First-principles data

Within r2SCAN with HSE06 band edges + a polaron self-interaction correction, a Ru interstitial in wurtzite gallium nitride (remark: a lower state may be missing; less sure for a partly filled d or f shell; a charge may not be stable; the host's gap may be too narrow) is found to have a trap level E$_t$ − E$_v$ (2+/+) of 2.43 eV, a trap depth E$_c$ − E$_t$ (2+/+) of 0.78 eV, a trap level E$_t$ − E$_v$ (+/0) of 2.58 eV and a trap depth E$_c$ − E$_t$ (+/0) of 0.64 eV.